[PET-OMAD-S (machine-learned potential)] MoSi4Zr5 (P4/m, tetragonal): volume = 17.5 A^3/atom
[DFT (PBEsol)] MgCdHgTe3 (Cm) (remark: doubtful): static relative permittivity = 13.1
[DD-RSH-CAM] LaLuNb2O8 (I-4), on the lattice of LaScNb2O8: theoretical band gap Eg = 6.90 eV
[MACE-MPA-0 (machine-learned potential)] CoCu3Ni2Sn6 (R-3, rhombohedral): bulk modulus = 88 GPa